Calculated properties

Task: estimate the DFT (r2SCAN) result for ScZr₂Ga₆ (#191).
Answer: mean imaginary part of the interband dielectric function from 800 to 2500 nm 27

Q: What does DFT (r2SCAN) give for CrVSe3 (P21/m)?
A: The largest local spin moment inside an integration sphere is 2.87 Bohr magnetons.

Task: estimate the r²SCAN shifted to the HSE06 gap result for RbNi(CN)₂Cl (#139).
Answer: no(589 nm) 1.77 and nc(589 nm) 1.76

Q: What does hybrid DFT (HSE06) give for Cu3Ti(PO4)4 (Pm)?
A: The max abs(m) in Cu atomic spheres is 0.76 Bohr magnetons.